First-principles data

With LDA, we obtain for In substituting for Si (site 2 of 2) in Ge3Si3N8 [C2] (1 in 6) a net spin moment of the cell of 0.998 μB and a largest spin moment on one atom of 0.174 μB.
With PBEsol+D3, we obtain for a neutral missing K atom in monoclinic KO3Cl (cell size N_atoms = 40) a net spin moment of the cell of 0.994 μB and a largest spin moment on one atom of 0.065 μB.